Simulation summary

PET-OMAD-S (machine-learned potential) run on SnSSe, 2D sheet, +3% biaxial strain in its plane finished: ΔE vs. the undeformed cell = 17.04 meV/atom, avg. in-plane σ2D (tension > 0) = 2.122 N/m
PET-OMat-S (machine-learned potential) run on Nb5N6 (niobium nitride) in P6_3/mcm, +3% biaxial strain in the (11-20) plane finished: ΔE vs. the undeformed cell = 30.71 meV/atom, average in-plane stress (σxx + σyy)/2 (tensile > 0) = 13.87 GPa
PBE+D3 run on trigonal Se in P3221, -0.5% biaxial strain in the (0001) plane finished: ΔE vs. the undeformed cell = 0.089 meV/atom, average in-plane stress (σxx + σyy)/2 (tensile > 0) = -0.107 GPa
PET-OMAD-S (machine-learned potential) run on ordered W0.5Mo0.5O3 in Fm-3m, -1.2% biaxial strain in the (001) plane finished: ΔE vs. the undeformed cell = 7.936 meV/atom, average in-plane stress (σxx + σyy)/2 (tensile > 0) = -7.983 GPa
GGA-PBE run on rocksalt tantalum carbide, -0.75% uniaxial strain along [111] (remark: doubtful: it includes the strain energy of another functional's geometry) finished: ΔE vs. the undeformed cell = 2.417 meV/atom
LDA run on H4SnN2F2 in C2/m, +0.75% shear strain between [001] and [010] finished: ΔE vs. the undeformed cell = -0.006 meV/atom, shear stress component = -0.023 GPa
MACE-MPA-0 (machine-learned potential) run on WMoO5 in Amm2, -0.5% biaxial strain in the (100) plane finished: ΔE vs. the undeformed cell = 0.825 meV/atom, average in-plane stress (σxx + σyy)/2 (tensile > 0) = -1.855 GPa
GGA-PBE run on Ba2YNbO6 in Fm-3m, +1.5% biaxial strain in the (110) plane, other dimensions held finished: ΔE vs. the undeformed cell = 6.084 meV/atom, average in-plane stress (σxx + σyy)/2 (tensile > 0) = 4.402 GPa
CHGNet 0.3.0 (machine-learned potential) run on SnSiS2Se2 in C2, +3% biaxial strain in the (001) plane finished: ΔE vs. the undeformed cell = 2.716 meV/atom, average in-plane stress (σxx + σyy)/2 (tensile > 0) = 0.492 GPa
GGA-PBEsol run on In2GaSb3 (indium gallium antimonide) in P3m1, +2% biaxial strain in the (0001) plane finished: ΔE vs. the undeformed cell = 6.966 meV/atom, average in-plane stress (σxx + σyy)/2 (tensile > 0) = 1.699 GPa
r²SCAN run on inverse perovskite Ca3SnO, +6.75% shear strain between [001] and [110] finished: ΔE vs. the undeformed cell = 17.77 meV/atom, shear stress component = 3.745 GPa
GGA-PBEsol run on ordered In0.5Ga0.5Se, 2D sheet, -0.75% biaxial strain in its plane finished: ΔE vs. the undeformed cell = 1.147 meV/atom, avg. in-plane σ2D (tension > 0) = -0.629 N/m
vdW-DF2 run on MgZn2O3 (magnesium zinc oxide) in Imm2, -1.2% uniaxial strain along [001] finished: ΔE vs. the undeformed cell = 0.391 meV/atom, uniaxial stress (tension positive) = -0.694 GPa
GGA-PBEsol run on TiNbSi4 (titanium niobium silicide) in F222, +1.5% uniaxial strain along [001] (remark: doubtful) finished: ΔE vs. the undeformed cell = 4.060 meV/atom
GGA-PBEsol run on In5P2Sb3 in Imm2, -1% uniaxial strain along [010] finished: ΔE vs. the undeformed cell = 0.673 meV/atom, uniaxial stress (tension positive) = -0.688 GPa
PBE+D3(BJ) run on ordered Hf0.5Zr0.5Se2 in C2/m, +0.5% biaxial strain in the (100) plane finished: ΔE vs. the undeformed cell = 0.511 meV/atom, average in-plane stress (σxx + σyy)/2 (tensile > 0) = 0.667 GPa
PET-OMat-S (machine-learned potential) run on ordered Si0.5Ge2.5N4 in Pm, +0.8% biaxial strain in the (001) plane finished: ΔE vs. the undeformed cell = 1.675 meV/atom, average in-plane stress (σxx + σyy)/2 (tensile > 0) = 2.717 GPa
GGA-PBEsol run on SnSiGe2 in P3m1, +1.5% biaxial strain in the (0001) plane finished: ΔE vs. the undeformed cell = 4.947 meV/atom, average in-plane stress (σxx + σyy)/2 (tensile > 0) = 2.193 GPa
SevenNet-l3i5 (machine-learned potential) run on defect chalcopyrite cadmium gallium selenide in I-4, -1% biaxial strain in the (001) plane finished: ΔE vs. the undeformed cell = 0.611 meV/atom, average in-plane stress (σxx + σyy)/2 (tensile > 0) = -0.363 GPa
MACE-MPA-0 (machine-learned potential) run on Cd3HgSe2Te2 in Pmm2, -2% biaxial strain in the (001) plane finished: ΔE vs. the undeformed cell = 3.072 meV/atom, average in-plane stress (σxx + σyy)/2 (tensile > 0) = -0.739 GPa
PET-MAD-S 1.6 (machine-learned potential) run on In5AlN6 (indium aluminum nitride) in P3m1, +1.5% biaxial strain in the (0001) plane, other dimensions held finished: ΔE vs. the undeformed cell = 6.816 meV/atom, average in-plane stress (σxx + σyy)/2 (tensile > 0) = 4.816 GPa
Tersoff (force field) run on ST12 germanium, +0.75% uniaxial strain along [110] finished: ΔE vs. the undeformed cell = 0.253 meV/atom, uniaxial stress (tension positive) = 0.487 GPa
rigid-ion Morse (force field) run on GeSi2O6 in C222, +1% uniaxial strain along [001], other dimensions held finished: ΔE vs. the undeformed cell = 0.827 meV/atom, uniaxial stress (tension positive) = 1.779 GPa
GFN1-xTB (tight binding) run on Co3NiSi8 (cobalt nickel silicide) in Cmmm, -1.5% biaxial strain in the (001) plane finished: ΔE vs. the undeformed cell = 3.703 meV/atom, average in-plane stress (σxx + σyy)/2 (tensile > 0) = -3.266 GPa